Crystal & Symmetry & Case & Method & Remark & ¹H HFC A$_{xx}$ (principal value of smallest magnitude) [MHz] & Middle principal ¹H HFC value by magnitude [MHz] & ¹H A-tensor principal component of greatest magnitude [MHz] \\
\hline
monoclinic HfO2 & P21/c & interstitial H next to interstitial H, charge +1, spin 1/2, about C1 symmetry, nucleus: H with 1 O at 0.98 Å and 1 Hf at 2.37 Å, part of the defect, 3.11 Å from the atom with the most spin & DFT-HSE06 & this charge is never the stable one & -0.71 & -0.89 & 2.82 \\